Computed values

Within transition-state theory on r²SCAN+rVV10 (no better than guessing on published processes), the initial uptake of bis(ethylcyclopentadienyl)ruthenium after the inhibitor acetylacetone (enol) (100 Pa; a layer with a one-molecule gap in each cell wherever it stays) on bare Ru(0001) as against amorphous HfO2 with 6.7 × 10¹⁴ OH/cm² (P_prec = 10 Pa) (remark: this method missed its lab check on sticking probabilities; first steps on ideal surfaces, not a film's selectivity; one patch of a glass that a learned potential made; this approach missed its lab check on selectivity; uptake on HfO2 is rough; uptake on Ru(0001) may be too high) is found to have a log10 of the ratio of the uptake rate on Ru(0001) to that on HfO2 at 150 °C of 33.5, a log10 of the ratio of the uptake rate on Ru(0001) to that on HfO2 at 250 °C of 28.2 and a log10 of the ratio of the uptake rate on Ru(0001) to that on HfO2 at 350 °C of 24.2.